formula  symmetry  functional  volume per atom [A^3/atom]
RhAl<sub>3</sub>  No. 123  PET-OMat-S (machine-learned potential)  15.3
Cr<sub>6</sub>Co<sub>16</sub>Si<sub>7</sub>  No. 139  PBE  11.5